DFT results

Crystal; Space group; Case; Theory; Result
TiFePt2Ni4; Pmmm; keeping the MnFePt2Ni4 lattice; DFT-LDA; "mean nearest-neighbour (NN) spacing 2.527 Å; mean bond length between the Ti site and its 12 nearest neighbours 2.563 Å"
hessite (Ag2Te); -; (010)-plane biaxial strain: -4.5%, cell clamped out of plane; GGA-PBEsol; "mean nearest-neighbour (NN) spacing 2.707 Å; smallest first-neighbour distance of silver 2.706 Å; longest center-to-vertex distance in the Ag coordination polyhedron 3.033 Å"
Pd2RuPtSi8; Pmm2; keeping the Co2RuPtSi8 lattice; GGA-PBE; "mean nearest-neighbour (NN) spacing 2.377 Å; mean bond length between the Pd site and its 8 nearest neighbours 2.408 Å"
CoNi2GeSi2; Pm; (001)-plane biaxial strain: +3%, cell clamped out of plane; GGA-PBEsol; "mean nearest-neighbour (NN) spacing 2.376 Å; smallest first-neighbour distance of germanium 2.408 Å; longest center-to-vertex distance in the Ge coordination polyhedron 2.772 Å"
InGaBSb3; Cm; +2% uniaxial strain along [010], other dimensions held; GGA-PBE; "mean nearest-neighbour (NN) spacing 2.527 Å; smallest first-neighbour distance of indium 2.784 Å; longest center-to-vertex distance in the In coordination polyhedron 2.877 Å"
Co2PtSi6; P-3m1; keeping the Co2NiSi6 lattice; GGA-PBEsol; "mean nearest-neighbour (NN) spacing 2.231 Å; mean bond length between the Pt site and its 8 nearest neighbours 2.407 Å"
Ca2Cd3As3; P4mm; keeping the Ca2In3As3 lattice; GGA-PBEsol; "mean nearest-neighbour (NN) spacing 2.958 Å; mean bond length between the Cd site and its 12 nearest neighbours 3.207 Å"
Hf3P2S3; P-62m; keeping the Hf3As2S3 lattice; GGA-PBE; "mean nearest-neighbour (NN) spacing 2.586 Å; mean bond length between the P site and its 6 nearest neighbours 2.865 Å"
WMo2; C2/m; (001)-plane biaxial strain: +2%, cell clamped out of plane; GGA-PBEsol; "mean nearest-neighbour (NN) spacing 2.732 Å; smallest first-neighbour distance of tungsten 2.732 Å; longest center-to-vertex distance in the W coordination polyhedron 2.775 Å"
Ag; Fm-3m; +2% strain along [001], no Poisson relaxation; GGA-PBE; "mean nearest-neighbour (NN) spacing 2.931 Å; smallest first-neighbour distance of silver 2.931 Å; longest center-to-vertex distance in the Ag coordination polyhedron 2.960 Å"
LaLuO3; P3m1; (0001)-plane biaxial strain: +1.5%, cell clamped out of plane; GGA-PBEsol; "mean nearest-neighbour (NN) spacing 2.267 Å; smallest first-neighbour distance of lutetium 2.110 Å; longest center-to-vertex distance in the Lu coordination polyhedron 2.211 Å"
Li2MgMn3O8; R-3m; +2.4% strain along [0001], no Poisson relaxation; GGA-PBEsol; "mean nearest-neighbour (NN) spacing 1.915 Å; smallest first-neighbour distance of manganese 1.895 Å; longest center-to-vertex distance in the Mn coordination polyhedron 1.935 Å"
orthorhombic BaCl2; Pnma; (100)-plane biaxial strain: +1.5%, cell clamped out of plane; GGA-PBEsol; "mean nearest-neighbour (NN) spacing 3.117 Å; smallest first-neighbour distance of barium 3.086 Å; longest center-to-vertex distance in the Ba coordination polyhedron 3.628 Å"
Al2AsBi; R3m; keeping the Al2AsSb lattice; GGA-PBEsol; "mean nearest-neighbour (NN) spacing 2.506 Å; mean bond length between the Bi site and its 4 nearest neighbours 2.648 Å"
Hg2SSe; Amm2; keeping the Pb2SSe lattice; rev-vdW-DF2; "mean nearest-neighbour (NN) spacing 2.631 Å; mean bond length between the Hg site and its 5 nearest neighbours 2.971 Å"
HfZr2TiO8; Pm; [010]–[100] shear strain: +2.4%; GGA-PBE; "mean nearest-neighbour (NN) spacing 2.052 Å; smallest first-neighbour distance of titanium 1.932 Å; longest center-to-vertex distance in the Ti coordination polyhedron 2.520 Å"
TiTa3Co8; P-4m2; on the lattice of TiMo3Co8; GGA-PBEsol; "mean nearest-neighbour (NN) spacing 2.440 Å; mean bond length between the Ta site and its 16 nearest neighbours 2.749 Å"
VSnSe4; P2/m; +3.6% strain along [001], no Poisson relaxation; PBE+D3(BJ); "mean nearest-neighbour (NN) spacing 2.552 Å; smallest first-neighbour distance of vanadium 2.499 Å; longest center-to-vertex distance in the V coordination polyhedron 2.529 Å"
Sr2Pt5Zn5; Amm2; keeping the Sr2Pt5Cd5 lattice; GGA-PBEsol; "mean nearest-neighbour (NN) spacing 2.736 Å; avg. 1NN shell distance (Zn site) 2.912 Å"
WMo7; P2/m; +1.6% biaxial strain in the (100) plane, other dimensions held; GGA-PBE; "mean nearest-neighbour (NN) spacing 2.744 Å; smallest first-neighbour distance of molybdenum 2.744 Å; longest center-to-vertex distance in the Mo coordination polyhedron 2.784 Å"
Sn3Si3C4Ge2; Cm; +3% biaxial strain in the (001) plane, other dimensions held; GGA-PBEsol; "mean nearest-neighbour (NN) spacing 2.079 Å; smallest first-neighbour distance of germanium 2.336 Å; longest center-to-vertex distance in the Ge coordination polyhedron 2.654 Å"
GaAl2As3; I-4m2; keeping the GaAl2P3 lattice; GGA-PBEsol; "mean nearest-neighbour (NN) spacing 2.364 Å; mean bond length between the As site and its 4 nearest neighbours 2.365 Å"
fluorite-type PtAl2; -; (001)-plane biaxial strain: +2%, cell clamped out of plane; GGA-PBEsol; "mean nearest-neighbour (NN) spacing 2.587 Å; smallest first-neighbour distance of platinum 2.587 Å; longest center-to-vertex distance in the Pt coordination polyhedron 2.587 Å"
CuCd2GaS4; Cm; keeping the CuCd2GaSe4 lattice; GGA-PBE; "mean nearest-neighbour (NN) spacing 2.424 Å; mean bond length between the S site and its 4 nearest neighbours 2.590 Å"
Mn3Fe3Sn2; P-6m2; (0001)-plane biaxial strain: +1%, cell clamped out of plane; GGA-PBEsol; "mean nearest-neighbour (NN) spacing 2.504 Å; smallest first-neighbour distance of manganese 2.437 Å; longest center-to-vertex distance in the Mn coordination polyhedron 3.008 Å"
CdSn2Te3; P-3m1; on the lattice of CdGe2Te3; r²SCAN; "mean nearest-neighbour (NN) spacing 2.990 Å; mean bond length between the Sn site and its 6 nearest neighbours 3.037 Å"
MnS; R-3m; +1.6% strain along [0001], no Poisson relaxation; GGA-PBE; "mean nearest-neighbour (NN) spacing 2.579 Å; smallest first-neighbour distance of manganese 2.579 Å; longest center-to-vertex distance in the Mn coordination polyhedron 2.579 Å"
CdCl2-type NiCl2; -; (0001)-plane biaxial strain: -3%, cell clamped out of plane; PBE+D3(BJ); "mean nearest-neighbour (NN) spacing 2.356 Å; smallest first-neighbour distance of chlorine 2.356 Å; longest center-to-vertex distance in the Cl coordination polyhedron 2.356 Å"
GeSiCSn; Cm; (001)-plane biaxial strain: +1.5%, cell clamped out of plane; r²SCAN; "mean nearest-neighbour (NN) spacing 2.098 Å; smallest first-neighbour distance of carbon 1.803 Å; longest center-to-vertex distance in the C coordination polyhedron 1.874 Å"
InAlO3; R3c; on the lattice of InGaO3; GGA-PBE; "mean nearest-neighbour (NN) spacing 1.988 Å; mean bond length between the Al site and its 6 nearest neighbours 2.029 Å"
HfSiO4; P21/c; on the lattice of GeSiO4; GGA-PBEsol; "mean nearest-neighbour (NN) spacing 1.756 Å; mean bond length between the Hf site and its 6 nearest neighbours 1.977 Å"
VPBr; -; sheet, +2% biaxial strain in its plane; GGA-PBEsol; "mean nearest-neighbour (NN) spacing 2.427 Å; thickness t measured between outermost atomic centres 3.071 Å; smallest first-neighbour distance of phosphorus 2.345 Å; longest center-to-vertex distance in the P coordination polyhedron 2.345 Å"